Calculated properties

otherwise clean Si(001)-2×1, strained by −3.0% in its plane, reaction SiH2Cl* → SiH2* + Cl* (decomposition of an adsorbed fragment; the group's Cl moves to a surface Si atom that is three or more bonds from its site, and its Si atom bonds to a surface Si atom that is two bonds from its site) at the two atoms of one dimer (Si-SiH2Cl and Si-Cl), 2.22 nm² cell
functional: r²SCAN+rVV10
remark: a state with two lone dangling bonds may have a lower, spin-polarized form
ΔZPE of reaction: 0.01 eV

neutral Al atom interacting with a neutral S atom in vacuum, lowest electronic state found, relative to the separate atoms
functional: scalar-relativistic PBE0
remark: not checked against measurements
V(r = 0.4 Å): 1018.1 eV
V(r = 0.45 Å): 769.9 eV
V(r = 0.5 Å): 567.2 eV
V(r = 0.6 Å): 320.4 eV
V(r = 0.7 Å): 193.1 eV
V(r = 0.8 Å): 123.2 eV

amorphous InGaZnO4 cooled from the melt at 270 K/ps, Ga atom (bonded to 4 O; 3.03 Å from the defect) at interstitial H (charge +1; as a hydroxyl; nearest metals Ga at 2.3 Å, In at 2.5 Å, Ga at 2.5 Å, Zn at 2.6 Å and Ga at 2.7 Å)
functional: DFT (r2SCAN)
remark: not checked against measurements; a learned potential made the glass; without the cell's charged background, about 0.2 eV higher per unit of positive charge; with the core hole its sign may differ
initial-state contribution to the Ga 1s binding energy shift from the average over Ga atoms in the defect-free film: 0.75 eV
initial-state gallium 1s core-electron binding energy minus that of the same atom without the defect: 0.14 eV

amorphous GeS2, reaction S-S + HF → S-F + H-S of one molecule with one S-S bond, at one 2.06 Å bond picked for a low transition state, with the attacked S bonded to 2 S, and the leaving S to 1 S and 1 Ge at an angle of 96° to the bond
functional: r²SCAN+rVV10
remark: this method missed its lab check on reaction energies; a learned potential made the glass
change in Gibbs free energy on reaction at 1 bar per gaseous species and 25 °C: 1.62 eV
change in Gibbs free energy on reaction at 1 bar per gaseous species and 400 °C: 2.14 eV
change in Gibbs free energy on reaction at 1 bar per gaseous species and 900 °C: 2.79 eV

vacancy-compensated antipolar Pbca-Hf0.5Zr0.5O2 (6.25 cation% Gd, 6.25 cation% Sc, 3.12% of O sites vacant), stress-free, one quasi-random Hf14Zr14Gd2Sc2O62 cell
functional: HSE06 on r²SCAN+rVV10 geometries
remark: not checked against measurements; the polar phase is strongly distorted
energy difference from the polar Pca2_1 phase, E − E(Pca2_1): 1.3 meV per formula unit

non-crystalline TiO2 with 4.1 surface OH groups per square nanometer, reaction [C5H7O2]* + Ru(tmm)(CO)3 → [C5H7O2]Ru(tmm)(CO)2* + CO (Ru(tmm)(CO)3 = tricarbonyl(trimethylenemethane)ruthenium) at a full inhibitor layer of acetylacetone (enol) (bound by Hacac + OH* → C5H7O2* + H2O; 2.0 per nm²), 1.46 nm² cell, gas at 10 Pa
functional: transition-state theory on HSE06-D3(BJ)//r²SCAN+rVV10
remark: not checked against measurements; one patch of a glass that a learned potential made; with estimated vibrations
base-10 logarithm of the per-site net rate in s⁻¹ at 150 °C, assuming no competing reactions: -12.5
base-10 logarithm of the per-site net rate in s⁻¹ at 250 °C, assuming no competing reactions: -10.3
base-10 logarithm of the per-site net rate in s⁻¹ at 350 °C, assuming no competing reactions: -8.8

dinickel silicide (Pnma, no. 62), interstitial C (C_i) diffusion, in the slowest direction, along [100]
functional: r²SCAN+rVV10 + harmonic transition-state theory on rescaled r²SCAN geometries and vibrations
remark: not checked against measurements
log₁₀[D(100 °C)/(m² s⁻¹)]: -25.6
log₁₀[D(400 °C)/(m² s⁻¹)]: -16.7
log₁₀[D(800 °C)/(m² s⁻¹)]: -12.6
activation energy for diffusion from the Arrhenius slope at 400 °C: 1.47 eV
log10 of the diffusion pre-exponential factor D_0 (m²/s) at 400 °C: -5.7

gaseous ReO(NH2)⁺, quartet, cation of: amidooxorhenium
functional: PBE0-D3(BJ)//ωB97X-D3(BJ)
doublet–quartet electronic energy gap (E_D − E_Q): 0.49 eV